With r2SCAN, we obtain for an H atom (neighbours Ga at 1.68 Å (which has 4 O), In at 2.07 Å (5 O); nearest O at 2.48 and 2.50 Å) at an O vacancy holding two H (charge +2; as one H on metal and a hydroxyl; the missing O was bonded to 2 In, 1 Ga and 1 Zn; nearest metals Ga at 2.0 Å, In at 2.2 Å, Zn at 2.5 Å, In at 2.5 Å and Zn at 3.2 Å) in InGaZnO4 in the amorphous phase (remark: such values missed their lab check, which had only other elements; a learned potential made the glass) a C_Q (e²qQ/h) of ²H of 0.046 MHz and a quadrupole asymmetry parameter η of 0.63.